[r²SCAN] NiRhPt2 (space group P4/mmm): magnitude of m_s(Ni) with SOC = 0.97 Bohr magnetons, magnitude of m_s(Rh) with SOC = 0.85 Bohr magnetons, magnitude of m_s(Pt) with SOC = 0.41 Bohr magnetons, total spin magnetic moment with spin-orbit coupling = 2.53 μB per formula unit
[r²SCAN] Pt₉RhV₂ (space group #123): magnitude of m_s(V) with SOC = 1.51 Bohr magnetons, magnitude of m_s(Rh) with SOC = 0.45 Bohr magnetons, magnitude of m_s(Pt) with SOC = 0.15 Bohr magnetons, total spin magnetic moment with spin-orbit coupling = 1.48 μB per formula unit
[r²SCAN] Yb2Cr2C3 (space group C2/m): magnitude of m_s(Cr) with SOC = 0.68 Bohr magnetons
[r²SCAN] NpNaN₂ (space group #12): magnitude of m_s(Np) with SOC = 1.56 Bohr magnetons